Simulation summary

According to HSE06, a substitutional Fe atom in diamond cubic elemental silicon (charge 0, spin 2, about Cs symmetry, nucleus: Si with 3 Si at 2.34 to 2.35 Å and 1 Fe at 2.39 Å, 2.39 Å from the atom with the most spin) (remark: the isotropic part lacks core polarization) has an isotropic hyperfine constant a(²⁹Si) of -11.9 MHz and an anisotropic ²⁹Si hyperfine constant b (A∥ = a + 2b) of -3.89 MHz.